[r²SCAN-D4/SMD//B3LYP-D4] aqueous cleavage of the Si-P bond of SiH2(OH)-PH2 (a cluster model of phosphorus-doped silicon) by acid hydrolysis with H3O⁺, 3 extra explicit H2O, [etchant] = 1 M, direct route, no adduct (remark: this method missed its lab check; probably too high, as the hydronium must stay beside the bond): G_rel of the reactant complex (RC) at 25 °C, with the infinitely separated reactants set to zero = 31.3 kJ mol⁻¹, free energy of TS1 (H transfer) relative to isolated reactants at 25 °C = 63.2 kJ mol⁻¹, Gibbs energy change on forming the intermediate (bond not yet broken) from the isolated reactants at 25 °C = 55.2 kJ mol⁻¹, ΔG of the product complex vs. separated reactants (25 °C) = -34.6 kJ mol⁻¹
[ωB97M-V/SMD//B3LYP-D4] Si–Si bond scission by OH⁻ in water for the silicon model cluster Si(SiH3)2(OH)–SiH3, no additional explicit H2O molecules, 1 mol/L etchant, associative route (remark: this method missed its lab check; with so few waters the separated reactants lie too high, so the etchant seems too reactive): G_rel of the reactant complex (RC) at 25 °C, with the infinitely separated reactants set to zero = -53.3 kJ mol⁻¹, ΔG_TS1 referenced to the separate reactants (Si–O bond making and H transfer, T = 25 °C) = 4.8 kJ mol⁻¹, free-energy difference at 25 °C (first intermediate, an adduct, minus separated reactants) = -42.6 kJ mol⁻¹, relative Gibbs energy of TS2 (Si-Si cleavage, 25 °C, separated reactants = 0) = -30.0 kJ mol⁻¹, Gibbs free energy of the second intermediate (bond cleaved, new group on the central atom) relative to the separated reactants at 25 °C = -51.5 kJ mol⁻¹, relative Gibbs energy of the third transition state (hydrogen transfer, 25 °C, separated reactants = 0) = -43.6 kJ mol⁻¹
[PBE0-D3(BJ)/SMD//B3LYP-D4] oxidation of the Si–H bond in SiH(OH)2-H by peracetic acid in aqueous solution, extra explicit H2O: 3, etchant: 1 mol/L, reaction type: multistep oxidation (remark: this method missed its lab check): G_rel of the reactant complex (RC) at 25 °C, with the infinitely separated reactants set to zero = 12.9 kJ mol⁻¹, Gibbs free energy of the first transition state (Si-O bond formation and 3 H transfers) relative to the separated reactants at 25 °C = 65.0 kJ mol⁻¹, free-energy difference at 25 °C (first intermediate, an adduct, minus separated reactants) = 36.2 kJ mol⁻¹, G(INT2, adduct) − G(separated reactants) at 25 °C = 57.1 kJ mol⁻¹, Gibbs energy of the third transition state relative to the separated reactants (H-O forms, Si-H breaks and O-O breaks, 25 °C) = 78.5 kJ/mol, ΔG of the product complex vs. separated reactants (25 °C) = -439.2 kJ mol⁻¹
[LC-ωPBE-D3(BJ)/SMD//B3LYP-D4] aqueous cleavage of the B-O bond of B(OH)F-OSi(OH)3 (a cluster model of borosilicate glass) by two HF, explicit solvation by 3 extra waters, 1 molar etchant in preassociated form, associative channel (remark: this method missed its lab check): G_rel of the reactant complex (RC) at 25 °C, with the infinitely separated reactants set to zero = 21.4 kJ mol⁻¹, ΔG_TS1 referenced to the separate reactants (B–F bond making and H transfer, T = 25 °C) = 45.2 kJ mol⁻¹, free energy ΔG of the reaction intermediate referenced to infinitely separated reactants (adduct, 25 °C) = -10.0 kJ mol⁻¹, ΔG of the product complex vs. separated reactants (25 °C) = -27.0 kJ mol⁻¹
[LC-ωPBE-D3(BJ)/SMD//B3LYP-D4] reaction of the F⁻ ion with SiH(SiH3)(OH)-H (a cluster model of Si) in water that breaks the Si-H bond, explicit solvation by 3 further H2O, 1 mol dm⁻³ etchant, by an associative mechanism (remark: this method missed its lab check): G_rel of the reactant complex (RC) at 25 °C, with the infinitely separated reactants set to zero = 24.0 kJ mol⁻¹, free energy ΔG of the reaction intermediate referenced to infinitely separated reactants (adduct, 25 °C) = 37.8 kJ mol⁻¹, free-energy change at 25 °C on going from the separated reactants to the second transition state (in which Si–H breaks and 2 H transfers occur) = 92.0 kJ mol⁻¹, ΔG of the product complex vs. separated reactants (25 °C) = -33.3 kJ mol⁻¹
[r²SCAN-D4/SMD//B3LYP-D4] Al–As oxidation by H2O2(aq) in AlAs modeled as the Al(OH)2(H2O)-AsH2 cluster, extra explicit H2O: 3, etchant: 1 mol/L, reaction type: multistep oxidation (remark: this method missed its lab check; includes the metal's uptake of water; the metal may hold too few waters): G_rel of the reactant complex (RC) at 25 °C, with the infinitely separated reactants set to zero = -18.7 kJ mol⁻¹, ΔG of TS1 for Al-O bond formation at 25 °C with respect to the separate reactants = 2.4 kJ mol⁻¹, Gibbs free energy of the first intermediate (bond intact, new non-water ligand on the metal) relative to the separated reactants at 25 °C = -6.3 kJ mol⁻¹, G_rel of the 2nd TS (2 H transfers, T = 25 °C, zero at isolated reactants) = 3.2 kJ mol⁻¹, G_rel of intermediate 2 after coordination of a new non-water ligand to the metal and before bond cleavage (25 °C, reference: separated reactants) = -17.1 kJ mol⁻¹, free-energy level of the third transition state relative to the separated reactants, As-O bond making with Al-As and O-O scission and H transfer, 25 °C = -5.0 kJ mol⁻¹
[PBE0-D3(BJ)/SMD//B3LYP-D4] aqueous In(OH)2(H2O)-PH2 + OH⁻ reaction (In–P cleavage, InP cluster model), hydrolysis route, +1 explicit H2O, 1 M etchant (remark: this method missed its lab check; includes the metal's uptake of water; the metal may hold too few waters; with so few waters the separated reactants lie too high, so the etchant seems too reactive): G_rel of the reactant complex (RC) at 25 °C, with the infinitely separated reactants set to zero = -54.2 kJ mol⁻¹, G(TS1) − G(separated reactants) for In–P scission at 25 °C = 58.8 kJ mol⁻¹, Gibbs energy of the intermediate relative to the separated reactants, with the bond broken and no new group other than water on the metal, 25 °C = 47.4 kJ mol⁻¹, Gibbs free energy of the second transition state (H transfer) relative to the separated reactants at 25 °C = 47.8 kJ mol⁻¹, ΔG of the product complex vs. separated reactants (25 °C) = -15.2 kJ mol⁻¹
[r²SCAN-D4/SMD//B3LYP-D4] breaking of the Si–N bond of SiF2-NH by a water molecule with the aid of H3PO4 in aqueous medium (silicon nitride modeled as the ring cluster SiF2NH(SiH2NH)2), explicit solvation by 3 further H2O, 1 mol dm⁻³ etchant, by an associative mechanism (remark: this method missed its lab check): G_rel of the reactant complex (RC) at 25 °C, with the infinitely separated reactants set to zero = 24.9 kJ mol⁻¹, free-energy difference at 25 °C (first intermediate, an adduct, minus separated reactants) = 25.3 kJ mol⁻¹, Gibbs free energy of the second transition state (H transfer) relative to the separated reactants at 25 °C = 25.8 kJ mol⁻¹, G(INT2, adduct) − G(separated reactants) at 25 °C = 7.3 kJ mol⁻¹, Gibbs energy ΔG of transition state 3 (silicon–oxygen bond formation) at 25 °C with respect to the reactants at infinite separation = 36.1 kJ mol⁻¹, free energy of adduct intermediate IM3 with respect to the isolated reactants at 25 °C = 3.1 kJ mol⁻¹